Simulation summary

tetragonal Ti2Pt2InSb (I-42d), neutral Ti-on-Pt antisite, supercell size: 24 atoms
functional: rev-vdW-DF2
computed gap between filled and empty levels: 0.000 eV

TlSe-type In0.5Ga0.5Te, substitutional Mg on the Ga site, 1/8 substitution
functional: hybrid DFT (HSE06)
computed gap between filled and empty levels: 0.000 eV

trigonal TiSn3S6Se2 (P3m1), neutral vacant Sn site (site 3 of 3), supercell size: 36 atoms
functional: HSE06+D3(BJ)
computed gap between filled and empty levels: 0.000 eV

rhombohedral BiAlO3 (R3c), substitutional Ti on the Bi site, 1/8 substitution
functional: DD-r2SCANH
computed gap between filled and empty levels: 3.341 eV
net spin moment of the cell: 1 μB
largest spin moment on one atom: 0.784 μB

tetragonal CuIn3As2Se2 (P-4m2), neutral As-on-Cu antisite, supercell size: 32 atoms
functional: AM05
computed gap between filled and empty levels: 0.000 eV

monoclinic RbNaZnS2 (C2/c), substitutional Cu on the Zn site, 1/6 substitution
functional: DSH
computed gap between filled and empty levels: 4.471 eV
net spin moment of the cell: 1 μB
largest spin moment on one atom: 0.866 μB

Mg3CdTe4 (P-4m2), Bi substituting for Te (next to 2 Cd and 2 Mg), 1 in 16
functional: DFT (LDA)
computed gap between filled and empty levels: 0.000 eV

monoclinic ordered Hg0.125Zn0.875S0.875Te0.125 (Pm), substitutional Cl on the S site (site 4 of 7), 14.3% Cl doping
functional: DFT-PBEsol
computed gap between filled and empty levels: 0.000 eV